Calculated properties

compound	space group	system	functional	remark	result
As₂LuTa	No. 194	-	HISS	without LO-TO splitting	ω_max(Γ) 259 cm^-1
CoPtSi₄	No. 123	-	HSE	doubtful	DOS within ~0.4 eV of EF 0.223 states/eV per atom
InLuO₃	No. 11	keeping the LuYO₃ lattice	r²SCAN	-	computed direct band gap 1.801 eV
Al₂AsGa₃Sb₄	No. 44	uniaxial strain ∥ [010]: -1.5%	GGA-PBEsol	-	lowest Γ-point phonon frequency excluding acoustic modes (imaginary reported as negative) 43.66 cm^-1